Calculated properties

Interstitial Cu in VN (P-6m2) was studied in RPBE on r²SCAN geometries (remark: not checked against measurements), where its heat of solution of Cu from bulk copper equals 8.43 eV. Within r²SCAN+rVV10, one N2 molecule in a-SiO$_{2}$ (deepest energy well in a single cell, centered 3.22 Å from the closest atom of the undisturbed matrix, with a closest contact of 3.15 Å between N and O) (remark: not checked against measurements; a learned potential made the glass) is found to have a solution energy (relative to the free gas, negative if bound) of -0.32 eV and a solution-energy zero-point correction ΔE$_{ZPE}$ of 0.02 eV. Within r2SCAN meta-GGA, the point defect Pt$_{Al}$ in tetragonal CuAl$_{2}$ (I4/mcm, no. 140) (remark: not checked against measurements) is found to have a dissolution energy of Pt with elemental bulk Pt and Al as reference states of -0.90 eV. Within r2SCAN meta-GGA, an additional Ba atom in F-doped silica glass (SiOF) with 7% F (q = 0, average of the lowest-energy sites of the cells) (remark: not checked against measurements; the glass is a bond-switching model) is found to have a formation energy with μ_Ba = E(bulk Ba) of -1.00 eV and an E$_{sol}$ (ref. free Ba atom) of -3.01 eV.